Task: estimate the HISS+SOC result for Hg3Zn2Se5 in R3m.
Answer: calculated lowest direct band-gap energy E$_{dir}$ 0.592 eV

Task: estimate the r2SCAN result for AlGa$_2$N$_4$Y in Pmm2, No. 25.
Answer: calculated lowest direct band-gap energy E$_{dir}$ 2.524 eV